Computed values

Compound; Method; Remark; log10 of the desorption rate constant in s⁻¹ at 200 °C; log10 of the desorption rate constant in s⁻¹ at 300 °C; log10 of the desorption rate constant in s⁻¹ at 400 °C
CpH adsorbed on Al-terminated D023-ZrAl3(110); detailed balance with unit sticking on optB88-vdW//rev-vdW-DF2; the same calculation in rev-vdW-DF2 missed its lab check on binding energies; 4.8; 6.9; 8.4